Simulation summary

Ag2 Au4 La1 (I4/mmm, #139) by GGA-PBEsol → density of states within about 0.2 eV of the Fermi level 0.537 states/eV per atom, shear modulus (Hill average) 28.35 GPa, Young's modulus (Hill average) 78.79 GPa, elastic constant C11 153.1 GPa, elastic constant C12 110.1 GPa, elastic constant C13 87.33 GPa
Zr3Si3N8 (R-3m) by HISS+SOC → lowest optical phonon at the zone centre (negative if imaginary) 158.6 cm⁻¹
Cu2 Pd1 (C2/m, #12), +1.2% uniaxial strain along [100] by r²SCAN → lattice constant a 8.122 Å, lattice constant b 3.760 Å, lattice constant c 5.203 Å, density 10.16 g/cm³, mean distance to the nearest neighbour 2.568 Å, shortest distance from Cu to its first shell of neighbours 2.558 Å
Au4 In7 Sn1 (P4̄3m, #215) by GGA-PBEsol → formation energy -0.24 eV/atom
Ag2 Be1 Se1 Sn1 Te3 (P1, #1) by PET-OMAD-S (machine-learned potential) (remark: without LO-TO splitting) → highest zone-center phonon frequency 461 cm-1
Mg2HgZn2O5 (R3m), at 3 GPa by HSE → volume 12.5 Å³/atom
Au1 Ga1 S1 Se1 (C2, #5) by TASK → hole mass (harmonic mean over directions) 0.617 m_e
Na2CaPbCl6 (R3) by GGA-PBEsol → shear modulus (Hill average) 9.00 GPa, Young's modulus (Hill average) 24.09 GPa, elastic constant C11 36.58 GPa, elastic constant C12 20.42 GPa, elastic constant C13 19.52 GPa, elastic constant C33 31.79 GPa
Al1 Ca1 Mg1 (Imma, #74) by HISS → volume 24.7 Å³/atom
Ba3 F3 N1 (Pm3̄m, #221) by PET-MAD-S 1.6 (machine-learned potential) → bulk modulus 52 GPa
In2 Zn1 Zr1 (P4/mmm, #123) by OFR2 → theoretical band gap 0.00 eV
S1 Se3 Sn1 Ta1 (P3m1, #156) by HSE06+D3(BJ) → volume 21.8 Å³/atom
As1 Cu1 Ga2 S2 (I4̄m2, #119), -1% uniaxial strain along [100] by r²SCAN → lowest optical phonon at the zone centre (negative if imaginary) 73.02 cm⁻¹
As1 Ga1 Hg1 S1 (R3m, #160) by DFT-LDA → lowest optical phonon at the zone centre (negative if imaginary) 35.18 cm⁻¹
Na2MnSnTe4 (P-4) by HSE (remark: doubtful: it relaxed to a cell whose proportions differ from the given one's by over 8%) → theoretical band gap 2.02 eV
CsRb2InBr3Cl (Pm), -1.6% biaxial strain in the (001) plane by GGA-PBEsol → mean electronic relative permittivity 3.117, long-wavelength refractive index (mean over directions) 1.766